DFT results

K2LiUTe4 (P2/m); r2SCAN+rVV10; dNN(U–Te) 2.92 Å; dNN(Li–Te) 3.02 Å; dNN(K–Te) 3.44 Å